hydroxylated m-ZrO<sub>2</sub>(-111) slab with 4.5 bridge-bonded OH per nm² of surface, Cl atom (in Cl3Ti; bonded to Ti, and to Zr of the surface; Cl-Ti 2.36 Å, Cl-surface Zr 2.72 Å) of the adsorbed product of the step O-H* + TiCl4 → O-TiCl3* + HCl, coverage 0.75 per nm² / r2SCAN on r2SCAN+rVV10 geometries (remark: the product may have lower forms) / ground-state Bader charge of Cl: -0.67 e / atoms-in-molecules (AIM) charge on Cl with the core vacancy present and its charge counted: 0.02 e / adsorbate's uptake of Bader electrons in response to core ionisation (overstates the charge transfer): 0.23
cubic InP (space group F-43m), interstitial H at the In core of the Lomer edge dislocation, Burgers vector 1/2⟨110⟩, line along ⟨110⟩, glide plane (001), core structure: 5/7 ring, one defect per 16.7 Å of line / r2SCAN (remark: this method missed its lab check in Si; includes the potential of a charged line, which depends on the cell; the crystal between the cell's cores is strongly sheared) / defect–dislocation binding energy for q = +1, positive for attraction: 1.19 eV
amorphous indium gallium zinc oxide with an atomic ratio of In:Ga:Zn = 1:4:1, O atom (bonded to 3 Ga; 3.38 Å from the defect) at interstitial H (charge +1; as a hydroxyl; nearest metals Ga at 2.3 Å, Ga at 2.6 Å, In at 2.7 Å, Zn at 3.0 Å and Ga at 3.2 Å) / r2SCAN (remark: such values missed their lab check; a learned potential made the glass) / ¹⁷O C_Q: 6.00 MHz / asymmetry parameter η of the electric field gradient tensor: 0.41
(10-10) surface of AlN with one NH<sub>2</sub> group bound to each outermost aluminum atom and one hydrogen atom to each outermost nitrogen atom, Si atom (bonded to 4 Cl, and to 2 N of the surface) of intact adsorbed SiCl4, coverage 1.08 per nm² / PBEsol ΔSCF on r2SCAN+rVV10 geometries (remark: its lab check passed, but had no case like this) / E<sub>B</sub>(Si 2p3/2) (adsorbate-free surface E<sub>vac</sub> = 0, calibrated to one experimental line): 106.47 eV
an O vacancy with added 2 H near the interface of amorphous HfO2 on amorphous SiO2, 5.5 Å into the amorphous SiO2 from interface 1 / r2SCAN (remark: one site in one model; shallow levels aren't counted; the passivant doesn't stay bonded at the defect; its depth differs with its charge) / q(E<sub>F</sub> = E<sub>VBM</sub>), a-HfO<sub>2</sub>: 2 e / equilibrium defect charge in the n-type limit, E<sub>F</sub> = E<sub>C</sub> of amorphous HfO<sub>2</sub>: 0.00 e
amorphous Al<sub>2</sub>O<sub>3</sub> bearing 7.2 OH groups per square nanometer, adsorbed product of the step O-H* + Si2Cl6 → O-Si(SiCl3)Cl2* + HCl (SiCl3 = trichlorosilyl), coverage 0.90 per nm² / r2SCAN on r2SCAN+rVV10 geometries (remark: one small patch, and a learned potential made the glass; the surface is metastable, as it has a lower form; the product may have lower forms) / adsorbate-induced VL shift vs. the surface before adsorption: 0.36 eV
unmodified iridium (111), ordered monolayer of the thiol C6H5F9S (R-SH → RS* + ½ H2, R = 1H,1H,2H,2H-perfluorohexyl) / optB88-vdW on rev-vdW-DF2 geometries (remark: not checked against measurements; a thicker slab probably binds a little more strongly; a small difference, which magnifies errors) / incremental reaction energy per added molecule (2.24 → 2.62 nm⁻², negative if exothermic): -2.8 eV / incremental reaction energy per added molecule (2.62 → 3.14 nm⁻², negative if exothermic): -2.1 eV
a single W adatom on W(110) with Ag in a quarter of its top layer / r2SCAN+rVV10 (remark: the added element's arrangement is assumed) / energy change for site exchange with a surface atom: -2.466 eV
Pr-doped monoclinic ZrO<sub>2</sub> (P21/c) with Pr on 18.8% of cation sites and charge-compensating vacancies on 4.69% of O sites, stress-free, one quasi-random Zr26Pr6O61 cell / r2SCAN+rVV10 (remark: not checked against measurements) / tr(ε<sub>∞</sub>)/3: 4.71
Ga replacing As near the interface between an Al<sub>2</sub>O<sub>3</sub> overlayer and cation-terminated In<sub>0.5</sub>Ga<sub>0.5</sub>As(001), 7.9 Å into the In0.5Ga0.5As from interface 2, the lower cation-terminated (001) face of In0.5Ga0.5As against Al2O3, at a site bonded to 2 Ga + 2 In / TASK (remark: one site in one model; the same calculation in HSE06 missed its lab check) / defect transition level (0/-1) above E<sub>V</sub> of In<sub>0.5</sub>Ga<sub>0.5</sub>As: 0.31 eV / defect transition level (-1/-2) above E<sub>V</sub> of In<sub>0.5</sub>Ga<sub>0.5</sub>As: 0.73 eV
the reaction (CH3)2NNH2* → CH3N(CH2)NH2* + H* on Ru(0001) precovered with 2.0 CH2CHCHCH2 per nm², 1.02 nm² cell / rev-vdW-DF2 (remark: this method missed its lab check on clean surfaces' barriers) / activation barrier relative to the adsorbed reactant: 0.57 eV / coverage-induced shift of the transition-state energy from its clean-surface value, both relative to the gas phase: 0.64 eV
TiO<sub>2</sub> (anatase, (101) surface, no adsorbates), ordered monolayer of the carboxylic acid C7HF5O2 (R-COOH → RCOO* + H*, R = pentafluorophenyl, H* on a surface anion), 3.45 molecules per nm², 2 per cell / BEEF-vdW on rev-vdW-DF2 geometries (remark: this kind of calculation missed its lab check; such changes were mostly too negative) / ΔWF upon coating (vacuum-level offset, band bending not included): 0.10 eV
MoF<sub>5</sub>* → MoF<sub>4</sub>* + F* on Mo(110) precovered with 3.6 C<sub>2</sub>H<sub>5</sub>/nm², 1.12 nm² cell / harmonic transition-state theory on r2SCAN+rVV10//rev-vdW-DF2 (remark: the same calculation in rev-vdW-DF2 missed its lab check on clean surfaces' barriers; it may split as it lands; may be too fast, as any rise to the separated fragments isn't counted) / 200 °C forward rate constant, log10(k/s⁻¹): 9.0 / 300 °C forward rate constant, log10(k/s⁻¹): 9.7 / 400 °C forward rate constant, log10(k/s⁻¹): 10.1
amorphous SrTiO3, reaction Sr-O + NH3 → Sr-NH2 + H-O of one molecule with one Sr-O bond, at one 2.5 Å bond picked as typical, with the attacked Sr bonded to 8 O, and the leaving O to 1 Ti and 3 Sr at angles of 94°, 106° and 114° to the bond / rev-vdW-DF2 on r2SCAN+rVV10 geometries (remark: barely checked against measurements; a learned potential made the glass; other bonds change too; probably about 0.2 eV too low, to judge by coupled cluster on molecules; the search is unsure in glasses with a metal) / transition state energy E<sub>TS</sub> (referenced to the free gas and pristine glass): 1.68 eV / barrier to reaction from the molecule's energetically most favourable state beside the bond: 0.80 eV
pseudomorphic Si<sub>0.5</sub>Ge<sub>0.5</sub> layer on the Si(001) substrate, Si atom (bonded to 3 Si at 2.35 to 2.39 Å; 2.1 Å from the defect's centre; 0.7 Å into the Si0.5Ge0.5 from the interface) at a Si vacancy (charge -1; spin moment 1 μB; 2.1 Å into the Si0.5Ge0.5 from the interface) in a stack / HSE06 ΔSCF (remark: atoms' shifts narrowly missed their lab check; one small model of the interface; the mean of any spin-split line; includes a move of the unpaired electrons, which photoemission may not show; the frozen core made Si's shifts 12% too large in test molecules) / Si 2p binding energy shift with respect to the same atom without the defect: -0.83 eV
cubic C (space group Fd-3m), substitutional Mo, charge -1, spin 1/2, about D2d symmetry, nucleus: C with 4 C at 1.50 to 1.56 Å, 2.59 Å from the atom with the most spin, mean of 8 alike / PBEsol on HSE06 geometries / ¹³C Fermi contact term a: 10.6 MHz / ¹³C anisotropic hyperfine parameter b (A∥ = a + 2b): 1.26 MHz / integrated spin magnetization in the atom's Voronoi volume: 0.009 electrons